Computed values

At the r2SCAN+rVV10 level, yttrium bismuth phosphide (Y4Bi3P) in Cmmm shows a λ at the reflectance dip of 510 nm and a reflectivity at the dip of 35 %.
At the r2SCAN+rVV10 level, Cs2STe2Ti in C2/m shows an unsigned quadrupole coupling constant (QCC) of S of 2.03 MHz and a S NQR frequency ν_NQR (highest line) of 1.13 MHz.
At the r2SCAN level, Zr2Ni2Ge in P4/mbm shows a principal component of the electric field gradient at the zirconium site of -7.15 ×10²¹ V/m², an electric field gradient asymmetry η at the zirconium nucleus of 0.75, an unsigned quadrupole coupling constant (QCC) of Zr of 30.4 MHz, a Zr NQR frequency ν_NQR (highest line) of 8.39 MHz, a principal component of the electric field gradient at the nickel site of 4.21 ×10²¹ V/m² and an electric field gradient asymmetry η at the nickel nucleus of 0.58.
At the r2SCAN level, HfTi4In intermetallic in Cmmm shows an interband contribution to ε_2 at 3 eV of 15 and an interband contribution to ε_2 at 5 eV of 6.7.
At the r2SCAN level, CaGeN in P4/nmm shows a K_0 of 89 GPa.
At the r2SCAN level, strontium gold germanide (Sr2Au5Ge) in I4mm shows a 450 nm reflectance of 60 %, a 550 nm reflectance of 53 %, a 633 nm reflectance of 61 % and a 650 nm reflectance of 61 %.
According to r2SCAN, Co2WGa intermetallic in P4/mmm has a maximum local spin magnetic moment μ_spin within a sphere of 1.25 μB.
At the r2SCAN level, Ag8S2Se in C2/m shows a volume-normalized absorption cross section of a small nanosphere in water (400–700 nm) of 17 μm²/μm³ and a volume-normalized absorption cross section of a small nanosphere in water (700–1350 nm) of 6.7 μm²/μm³.
According to r2SCAN, the 99Ru Mössbauer effect in WCr4Ru intermetallic in F-43m has a Ru IS vs. Ru metal of -0.06 mm/s and a quadrupolar coupling constant at the Ru nucleus of 0.00 mm/s.
At the r2SCAN+rVV10 level, Sr4N2IBr in R-3m shows an effective mass of electrons in the (001) plane of 0.50 m_0 and an electron effective mass along c of 0.57 m_0.
At the HSE06 level, potassium sodium thallium bromide (K3NaTl2Br6) in C2/m shows a calculated minimum direct band gap of 4.43 eV, a calculated band-gap energy (incl. SOC) of 4.16 eV and a calculated spin-orbit-corrected direct band-gap energy of 4.22 eV.
According to r2SCAN, K2CeCuF8 in P-1 has a net spin moment of 0.08 μ_B/atom.
According to r2SCAN, BaS2SeTi in P4/mmm has a calculated bandgap energy of 0.00 eV.
At the r2SCAN level, ClCu6O8Sc in Fm-3m shows a principal component of the electric field gradient at the oxygen site of -10.1 ×10²¹ V/m², an electric field gradient asymmetry η at the oxygen nucleus of 0.06, an unsigned quadrupole coupling constant (QCC) of O of 6.22 MHz and an O NQR frequency ν_NQR (highest line) of 1.87 MHz.
According to r2SCAN+rVV10, Cs3KMo2S8 in P-3m1 has an electron occupation of the 5p subshell per cesium atom of 6.0, an occupied Cs 5p band centre relative to the VBM of -7.29 eV, an electron occupation of the 3p subshell per potassium atom of 6.0, an occupied K 3p band centre relative to the VBM of -12.85 eV, an electron occupation of the 4d subshell per molybdenum atom of 4.9 and an electron occupation of the 3p subshell per sulfur atom of 4.6.
At the r2SCAN level, LaAg2Au2 intermetallic in I4/mmm shows a formation energy per atom of -0.48 eV/atom.